{"formula": "RuNpRhO₆", "sg": "P3̄1c", "xc": "r2SCAN", "calculated band gap [eV]": 0.36}
{"formula": "NbTaZnO₆", "sg": "P2₁2₁2", "xc": "r2SCAN", "calculated band gap [eV]": 3.91}
{"formula": "Li4Co3MnO8", "sg": "P-1", "xc": "r2SCAN+U", "calculated band gap [eV]": 1.31}
{"formula": "PuRhP", "sg": "P63/mmc", "xc": "HSE06", "calculated band gap [eV]": 0.00}
{"formula": "C₈H₁₀CuN₄O₆", "sg": "P1̄", "xc": "r2SCAN+rVV10", "calculated band gap [eV]": 1.72}
{"formula": "SrSbS₂I", "sg": "P2₁/m", "xc": "HSE06", "calculated band gap [eV]": 2.43}
{"formula": "NpPb₂Li₃Se₆", "sg": "C2/m", "xc": "HSE06", "calculated band gap [eV]": 0.00}
{"formula": "Bi₂AuPt₇Sb₂", "sg": "I4/mmm", "xc": "r2SCAN", "calculated band gap [eV]": 0.00}
{"formula": "MoVSrO₆", "sg": "P1", "xc": "HSE06", "calculated band gap [eV]": 2.57}
{"formula": "TlOsS₂O₈", "sg": "C2/m", "xc": "HSE06", "calculated band gap [eV]": 2.24}
{"formula": "Mo₂Zn₃O₉", "sg": "P2₁/m", "xc": "HSE06", "calculated band gap [eV]": 4.49}
{"formula": "Ba2Pd12As7", "sg": "P-3", "xc": "r2SCAN", "calculated band gap [eV]": 0.00}
{"formula": "CuK₂SbCl₆", "sg": "P1", "xc": "HSE06", "calculated band gap [eV]": 3.06}
{"formula": "PaCu₂Cs₂Se₄", "sg": "C2/m", "xc": "r2SCAN+rVV10", "calculated band gap [eV]": 0.56}
{"formula": "YLaO₂Se", "sg": "P2₁/m", "xc": "HSE06", "calculated band gap [eV]": 3.40}
{"formula": "Re₃Sm₂Si₅", "sg": "P4/mnc", "xc": "r2SCAN", "remark": "4f levels left out", "calculated band gap [eV]": 0.00}
{"formula": "Rb2OsO2Br4", "sg": "I4/mmm", "xc": "HSE06", "calculated band gap [eV]": 2.88}
{"formula": "C₁₀H₁₂CuN₂O₈S₂", "sg": "P2₁/c", "xc": "HSE06", "calculated band gap [eV]": 4.36}
{"formula": "WSe6AtCl6", "sg": "P-1", "xc": "r2SCAN+rVV10", "calculated band gap [eV]": 0.30}
{"formula": "CaAgK₂Br₅", "sg": "Cmc2₁", "xc": "HSE06", "calculated band gap [eV]": 4.08}
{"formula": "Sn₃Au₄Ba₂Ge", "sg": "P4̄m2", "xc": "HSE06", "calculated band gap [eV]": 0.00}
{"formula": "AuIrY₂C", "sg": "P4/mmm", "xc": "HSE06", "calculated band gap [eV]": 0.00}
{"formula": "NpPbAg₂Br₈", "sg": "P1̄", "xc": "r2SCAN+rVV10", "calculated band gap [eV]": 0.83}
{"formula": "Pd₂AgSe₄", "sg": "Fd3̄m", "xc": "HSE06", "calculated band gap [eV]": 0.00}